revTPSS run on ZrNbO4 (P-4m2), -1.5% biaxial strain in the (001) plane (remark: doubtful: the average over energy may be far from the value at the Fermi level itself, and can even change the other way) finished: electronic density of states near the Fermi level (within about 0.2 eV) = 0.639 states/eV per atom
DFT-PBEsol run on ordered Hf0.5Ti0.5N (P-6m2) finished: unit-cell edge length a = 3.030 Å, lattice parameter c = 5.224 Å, mass per unit volume = 10.17 g/cm3, average nearest-neighbor distance ⟨dNN⟩ = 2.168 Å, shortest Hf–neighbor distance in the first coordination shell = 2.214 Å, distance from Hf to its farthest first-shell neighbor = 2.214 Å
PBE+D3(BJ) run on Bi3SbSeTe5 (Cm), +1% biaxial strain in the (100) plane finished: distance from Se to its farthest first-shell neighbor = 2.918 Å, ε⊥ (normal to the (100) plane) = -1.084 %
SevenNet-l3i5 (machine-learned potential) run on SnSi2Ge3 (Imm2), -3% uniaxial strain along [010], other dimensions held finished: lowest zone-center optical phonon frequency (negative if imaginary) = 72.87 cm⁻¹